Simulation summary

r2SCAN gives O on N's site in a stack of amorphous HfO2 between TiN(001) electrodes with 5.2 more O per nm² (4.3 Å inside the electrode from interface 1, at a site bonded to 6 Ti, 8.6×10¹³ per cm²) (remark: one site in one model) a length of the shortest bond formed by the O atom, with Ti of 2.19 angstrom and a Bader charge on O of -1.47 e.